Computed values

At the RPBE//rev-vdW-DF2 level, the reaction HI* → H* + I* on Ir(111) precovered with 1.9 (Cp) per nm² (supercell area of 1.61 nm²) (remark: the layer rearranges into a lower form than its reference; the layer has a lower arrangement that the search missed; counts from the reactant's rearranged layer; the top may be too high, as its layer is in a higher form than the reactant's; the saddle is mainly another motion than the bond's breaking) shows an energy barrier for the surface reaction from the adsorbed initial state of 0.31 eV.